Calculated properties

[RPBE] Al1 Ga1 O3 [Cm, No. 8], neutral missing Ga atom (v_Ga) (6-fold site), calculated in a cell of 30 atoms: net μ_spin per cell = 3 μB, maximum atom-resolved spin moment = 0.426 μB
[HSE06@PBE] As1 Li2 Nb1 O6 [R3, No. 146]: calculated largest spacing between adjacent energy levels near the Fermi level = 4.633 eV, calculated energy of the lowest unoccupied state relative to the highest occupied state = 4.633 eV
[DFT-r2SCAN] Mo1 N3 Ta1 W1 [R3, No. 146], Nb-for-W substitution (Nb_W), +0.75% (0001) epitaxial strain, dopant fraction 1/4 (remark: doubtful: it includes the strain energy of another functional's geometry): substitution energy E_sub = -2.52 eV
[DFT-PBEsol] Mg2 Pt1 Si1 [P6₃/mmc, No. 194], neutral missing Mg atom (v_Mg), calculated in a cell of 32 atoms: mean density of states in a window of roughly ±0.4 eV centred on EF = 0.185 states/eV per atom
[DFT-r2SCAN] Cl1 Cr1 O1, nanosheet: ionization potential (IP) = 6.12 eV
[DFT-PBE] Co6 Fe7 Ni1 [P2/m, No. 10], neutral Co-on-Fe antisite defect (Co_Fe) (site 2 of 4), calculated in a cell of 28 atoms: average outward displacement of the defect's nearest neighbors = 0.033 Å, greatest distance moved by any host atom = 0.129 Å
[PET-OMat-S (machine-learned potential)] Cd1 Mn2 Si1 [P4/mmm, No. 123], (110) surface, d_slab = 5.8 Å: γ_surf = 1.12 J/m²
[DFT-PBEsol] Cd1 Cs1 La1 N2 [Cmc2₁, No. 36], (100) surface, d_slab = 3.7 Å: ionization potential (IP) = 2.04 eV
[DFT-PBE] Ga1 Sn1, thin (100)-oriented layer, approximately 11 Å thick: WF = 4.03 eV
[PBE+D3(BJ)] Ga1 In1 Se1 Te1 [Cm, No. 8]: mean atomic volume = 30.4 Å³ per atom
[DFT-PBEsol] C1 Ge1 Si2 [R3m, No. 160], P-for-Ge substitution (P_Ge), 1 out of 7 (remark: doubtful: it includes the strain energy of another functional's geometry): substitution energy E_sub = -0.85 eV
[DFT-PBE] Ag2ClBr [R-3m], neutral Cl vacancy, under -1.5% of biaxial strain in the (0001) plane ({111} on the underlying cubic axes), 28-atom cell: average outward displacement of the defect's nearest neighbors = 0.309 Å, greatest distance moved by any host atom = 0.373 Å
[DFT-HSE06] ordered Sn₀.₅Ge₀.₅O₂ [P4̄2₁m, No. 113], (001) surface, d_slab = 18.3 Å: calculated band gap Eg = 1.76 eV
[PBE+D3(BJ)] S2 Sn1, As-for-S substitution (As_S) in a sheet, 1 out of 24: WF = 6.31 eV
[PBE+D3(BJ)] GaBi [P4/nmm]: mean density of states in a window of roughly ±0.4 eV centred on EF = 0.363 states/eV per atom
[DFT-PBEsol] Pb1 Se2 Sn1, nanosheet: alloy formation energy referenced to the corresponding SnSe and PbSe sheets = 2.043 meV atom⁻¹